LAK run on K2ICl (P4/mmm) finished: alloy formation enthalpy from the Fm-3m parent compounds KCl and KI = 67.17 meV/atom
DFT (PBEsol) run on barium osmium iron oxide (BaOsFeO₆) (No. 149), neutral O monovacancy, 27 atoms per supercell, pure elements as reference (remark: doubtful) finished: formation enthalpy = 2.94 eV
DFT (PBEsol) run on Au₂AgIn₂Sn intermetallic (No. 115), neutral In-on-Ag antisite, 24 atoms per supercell, pure elements as reference (remark: doubtful) finished: formation enthalpy = -0.85 eV
DFT (PBEsol) run on hafnium nickel phosphide (HfNi₁₁P) (No. 12), neutral Ni monovacancy (next to 8 Ni and 2 P), 26-atom simulation cell finished: density of states within about 0.4 eV of the Fermi energy = 1.377 states/eV per atom
PET-OMat-S (machine-learned potential) run on cubic Hf₃N₄, Li dopant on a Hf site, 1/12 substitution finished: substitution energy E_sub = 5.76 eV
r2SCAN+rVV10 run on Ta₂MoSe₄Te₂ (No. 156), Sb dopant on a Te site (site 2 of 2), 1/8 substitution (remark: doubtful: the cells may differ in a second way, such as a distortion that only some of them made, so their differences needn't come from the stated change) finished: density of states within about 0.4 eV of the Fermi energy = 0.549 states/eV per atom
PBEsol+DMFT run on Ni3Si (P63/mmc), Al substituting for Ni, 1 in 18 finished: largest long-lived d-shell local moment in the paramagnetic state = 0.068 Bohr magnetons, maximum instantaneous local moment of a d shell = 0.997 Bohr magnetons
DFT (PBEsol) run on Ti₃RhZn₂ intermetallic (No. 99), Cd dopant on a Zn site (next to 1 Rh, 9 Ti and 4 Zn), 1/8 substitution finished: substitution energy E_sub = 0.62 eV
hybrid DFT (HSE06) run on Y₆MnSn₂ intermetallic, thin (10-10)-oriented layer, thickness ≈ 14 Å, indices referred to the ordered cell, Ge substituted for the outermost Sn finished: net magnetic moment μ = 0.01 μ_B/atom
DFT (r2SCAN) run on rubidium iron oxide (Rb₃FeO₃) (No. 12), In dopant on a Fe site, 1/4 substitution finished: cell spin magnetic moment = 5 Bohr magnetons, highest spin moment of any atom = 3.719 Bohr magnetons
rVV10 run on AuBe5-type UPt₅ (remark: doubtful) finished: formation energy per atom = -0.58 eV atom⁻¹
hybrid DFT (HSE06) run on rubidium gold copper telluride (Rb₂AuCuTe₂), thin (100)-oriented layer, thickness ≈ 8 Å, indices referred to the ordered cell, K substituted for the outermost Rb finished: electron affinity = 2.21 eV